formula, system, theory, remark, oxygen-17 quadrupolar coupling C_Q [MHz]
low-density non-crystalline InGaZnO₄ (mass density 5.53 g/cm³), "O atom (bonded to 2 In and 1 Zn at 1.93 to 2.05 Å), defect-free quenched configuration #7", LAK on r2SCAN geometries, such values missed their lab check; a learned potential made the glass, 5.02